Computed values

## KNaC2 [Pnma]
PET-OMAD-S (machine-learned potential) results
Voigt–Reuss–Hill shear modulus: 12.92 GPa
Hill-averaged Young's modulus: 33.42 GPa
isotropic Poisson ratio (VRH): 0.293
isotropic aggregate V_P: 4.827 km s⁻¹
isotropic aggregate V_S: 2.612 km s⁻¹
θ_D^el: 326.0 K

## BaMg3La2 [P4/mmm]
PET-MAD-S 1.6 (machine-learned potential) results
Voigt–Reuss–Hill shear modulus: 14.02 GPa
Hill-averaged Young's modulus: 35.52 GPa
elastic tensor component C11: 34.22 GPa
elastic tensor component C12: 21.55 GPa
elastic tensor component C13: 20.95 GPa
elastic tensor component C33: 33.00 GPa

## VW2GeSi5 [I4mm]
PET-OMat-S (machine-learned potential) results
Voigt–Reuss–Hill shear modulus: 143.8 GPa
Hill-averaged Young's modulus: 344.2 GPa
elastic tensor component C11: 320.8 GPa
elastic tensor component C12: 148.8 GPa
elastic tensor component C13: 93.57 GPa
elastic tensor component C33: 391.2 GPa

## BeZn3Te4 [P-43m]
PET-MAD-S 1.6 (machine-learned potential) results
Voigt–Reuss–Hill shear modulus: 26.25 GPa
Hill-averaged Young's modulus: 66.83 GPa
elastic tensor component C11: 71.87 GPa
elastic tensor component C12: 37.61 GPa
elastic tensor component C44: 34.96 GPa
isotropic Poisson ratio (VRH): 0.273

## Pb4SSe2Te [R3m]
DFT-PBEsol results
Voigt–Reuss–Hill shear modulus: 29.70 GPa
Hill-averaged Young's modulus: 74.99 GPa
elastic tensor component C11: 90.71 GPa
elastic tensor component C12: 26.95 GPa
elastic tensor component C13: 41.00 GPa

## chalcopyrite ZnSiP2 [I-42d]
HSE12s results
Voigt–Reuss–Hill shear modulus: 58.84 GPa
Hill-averaged Young's modulus: 145.9 GPa
elastic tensor component C11: 148.9 GPa
elastic tensor component C12: 61.77 GPa
elastic tensor component C13: 68.35 GPa
elastic tensor component C33: 146.2 GPa

## SbTeSe [P-1]
PET-OMAD-S+D3(BJ) (machine-learned potential) results
remark: doubtful
Voigt–Reuss–Hill shear modulus: 15.21 GPa
Hill-averaged Young's modulus: 41.02 GPa
isotropic Poisson ratio (VRH): 0.349
isotropic aggregate V_P: 3.084 km s⁻¹
isotropic aggregate V_S: 1.486 km s⁻¹
θ_D^el: 167.1 K

## Si11Ge [C2]
DFT-PBEsol results
Voigt–Reuss–Hill shear modulus: 59.03 GPa
Hill-averaged Young's modulus: 140.4 GPa
largest normal-mode wavenumber at the simulation cell's Brillouin-zone center: 503.6 cm^-1
isotropic Poisson ratio (VRH): 0.189
Vickers hardness predicted by an empirical model: 8.913 GPa
isotropic aggregate V_P: 7.264 km s⁻¹

## SrMgCu2Zn2 [P-3m1]
SevenNet-0 (machine-learned potential) results
Voigt–Reuss–Hill shear modulus: 15.93 GPa
Hill-averaged Young's modulus: 43.00 GPa
elastic tensor component C11: 84.28 GPa
elastic tensor component C12: 46.66 GPa
elastic tensor component C13: 28.55 GPa
elastic tensor component C33: 63.42 GPa

## NbWMo2 [Immm]
PET-OMAD-S (machine-learned potential) results
Voigt–Reuss–Hill shear modulus: 86.14 GPa
Hill-averaged Young's modulus: 230.9 GPa
isotropic Poisson ratio (VRH): 0.340
isotropic aggregate V_P: 5.393 km s⁻¹
isotropic aggregate V_S: 2.655 km s⁻¹
θ_D^el: 352.8 K

## KN3 [R-3m]
PET-OMat-S (machine-learned potential) results
Voigt–Reuss–Hill shear modulus: 4.90 GPa
Hill-averaged Young's modulus: 13.37 GPa
elastic tensor component C11: 21.61 GPa
elastic tensor component C12: 7.91 GPa
elastic tensor component C13: 14.63 GPa
elastic tensor component C33: 45.94 GPa

## GaAlB2P4 [Cm]
PET-OMat-S (machine-learned potential) results
Voigt–Reuss–Hill shear modulus: 76.01 GPa
Hill-averaged Young's modulus: 185.0 GPa
isotropic Poisson ratio (VRH): 0.217
Vickers hardness predicted by an empirical model: 11.48 GPa
isotropic aggregate V_P: 8.146 km s⁻¹
isotropic aggregate V_S: 4.898 km s⁻¹